DFT results

Ba-doped tetragonal (P42/nmc) Hf0.5Zr0.5O2 with Ba on 6.25% of cation sites and compensating vacancies on 3.12% of O sites, on a (001) polar-phase template at -2% epitaxial strain, in its own energetically favored orientation, one Hf15Zr15Ba2O62 quasirandom configuration by LDA (remark: not checked against measurements; the tetragonal cell is distorted, and is tetragonal only on average) => shortest edge of the pseudocubic cell 4.892 Å, middle edge of the pseudocubic cell 5.136 Å, longest edge of the pseudocubic cell 5.191 Å